Simulation summary

Crystal, Symmetry, Case, Method, Result
(001) beta-TaNO surface, -, 7.6 Å thick film, DFT (PBE), electron affinity 4.99 eV
ZrSnSi2SO7, #8, -, r2SCAN meta-GGA, hole mass (harmonic mean over directions) 1.366 m_e; energy of mixing from Zr2Si2SO7 and Sn2Si2SO7 in the Cm structure -24.47 meV/atom